Computed values

NiCuAl₄ (P-3m1, no. 164); rev-vdW-DF2; density of states within about 0.2 eV of the Fermi level 0.356 states/eV per atom